## Cs2TlBi (P21/m)
r²SCAN+rVV10 results
occupied Bi 6s band centre relative to the VBM: -9.81 eV
bismuth 6p occupation number per atom: 4.0
occupied Bi 6p band centre relative to the VBM: -0.93 eV

## Sr3Ga2As4 (C2/c)
r²SCAN+rVV10 results
occupied As 4p band centre relative to the VBM: -2.16 eV

## RbBiCuCl6 (C2)
r²SCAN+U+rVV10 results
occupied Cu 3d band centre relative to the VBM: -3.48 eV
chlorine 3p occupation number per atom: 5.5
occupied Cl 3p band centre relative to the VBM: -1.73 eV

## Ge4TeSe3 (Pmn21)
r²SCAN+rVV10 results
occupied Te 5p band centre relative to the VBM: -3.26 eV
selenium 4p occupation number per atom: 4.3
occupied Se 4p band centre relative to the VBM: -3.47 eV

## BaCeCuS3 (Cmcm)
r²SCAN+rVV10 results
occupied Cu 3d band centre relative to the VBM: -2.91 eV
sulfur 3p occupation number per atom: 4.9
occupied S 3p band centre relative to the VBM: -3.79 eV

## Sr2GeTe2S2 (P21/m)
r²SCAN+rVV10 results
occupied Te 5p band centre relative to the VBM: -1.95 eV
sulfur 3p occupation number per atom: 5.0
occupied S 3p band centre relative to the VBM: -3.03 eV

## BaCeCl6 (C2/m)
r²SCAN+rVV10 results
occupied Cl 3p band centre relative to the VBM: -1.27 eV

## TlCuOsCl6 (C2)
r²SCAN+rVV10 results
occupied Os 5d band centre relative to the VBM: -2.96 eV
chlorine 3p occupation number per atom: 5.4
occupied Cl 3p band centre relative to the VBM: -3.95 eV

## Ba5Ga4Te4S7 (Imm2)
r²SCAN+rVV10 results
occupied Te 5s band centre relative to the VBM: -10.46 eV
tellurium 5p occupation number per atom: 4.6
occupied Te 5p band centre relative to the VBM: -1.79 eV
sulfur 3p occupation number per atom: 5.1
occupied S 3p band centre relative to the VBM: -2.18 eV

## Rb2CuScBr6 (Fm-3m)
r²SCAN+rVV10 results
occupied Br 4p band centre relative to the VBM: -3.05 eV

## ZrTe4Cl6 (P-1)
r²SCAN+rVV10 results
occupied Cl 3p band centre relative to the VBM: -2.23 eV

## LaHICl (P63mc)
r²SCAN+rVV10 results
occupied I 5p band centre relative to the VBM: -1.07 eV
chlorine 3p occupation number per atom: 5.4
occupied Cl 3p band centre relative to the VBM: -2.72 eV